First-principles data

[rev-vdW-DF2 on r2SCAN+rVV10 geometries] SiO₂ (amorphous, Si:OH = 6:1, model formula Si₃₆O₇₅H₆), reaction Si-OH + CH3OH → Si-OCH3 + H2O of one molecule with one Si-OH bond, average of 3 typical bonds (remark: barely checked against measurements; the glass is a bond-switching model; probably about 0.2 eV too low, to judge by coupled cluster on molecules; at some sites a higher saddle may lie on the way): ETS (vs. free gas + empty glass) = 1.05 eV
[rev-vdW-DF2 on r2SCAN+rVV10 geometries] HfSiO₄ (amorphous), reaction Hf-O + H2S → Hf-SH + H-O of one molecule with one Hf-O bond, average of 3 typical bonds (remark: barely checked against measurements; a learned potential made the glass; probably about 0.2 eV too low, to judge by coupled cluster on molecules; the search is unsure in glasses with a metal; many such bonds gave no path; at some sites the attacked bond doesn't fully break; at some sites it includes a lasting rearrangement of the glass): ETS (vs. free gas + empty glass) = 1.67 eV